Calculated properties

We ran PET-OMAD-S (machine-learned potential) on Sc2Cd2CP2 [P-6m2, #187] and found that its volume is 18.7 Å³ per atom.
When Ga6AsSb5 [Cm, #8] ([001]–[010] shear strain: +1.5%) is calculated with DFT-PBE, the energy relative to the unstrained cell is 0.406 meV/atom and the shear stress is 0.312 GPa.
We ran DFT-PBEsol on ordered Ge2.5Si0.5N4 [F-43m, #216] (biaxial ε_∥ = -1%, (001) plane) and found that its density is 6.242 g/cm³, its mean distance to the nearest neighbour is 1.874 Å, its shortest distance from N to its first shell of neighbours is 1.807 Å, its longest distance from N to its first shell of neighbours is 2.022 Å and its strain normal to the (001) plane is 0.828 %.
We ran HSE03 on GeSi2N4 [R3m, #160] (-3% strain applied along the [0001] axis) and found that its calculated smallest direct gap is 3.525 eV.
When MgHgSeTe [R3m, #160] is calculated with DFT (LDA), the formation energy is -0.62 eV per atom.
When HfZr2GeO8 [Pm, #6] is calculated with SevenNet-l3i5 (machine-learned potential), the volume is 20.0 Å³ per atom.
We ran revPBE on PdAuSn2 [P-3m1, #164] (+0.75% strain applied along the [0001] axis) and found that its density of states within about 0.2 eV of the Fermi level is 0.367 states/eV per atom and its mean Fermi velocity is 9.304 10⁵ m/s.
We ran MACE-MPA-0 (machine-learned potential) on InGa2SbAs2 [P3m1] (remark: without LO-TO splitting) and found that its highest zone-center phonon is 230 cm⁻¹.
We ran MACE-MPA-0 (machine-learned potential) on ZrNb3O8 [C222] and found that its formation energy is -2.79 eV per atom.
We ran vdW-DF-cx on Ge4Se3Te [Pm] and found that its volume is 24.8 Å³ per atom.
We ran PET-OMat-S (machine-learned potential) on TaNbVSi6 [P2, #3] and found that its bulk modulus is 176 GPa.
We ran DFT-PBE on LaScCu2O4 [C2/m] (on the lattice of LaYCu2O4) and found that its hole mass (harmonic mean over directions) is 2.794 m_e.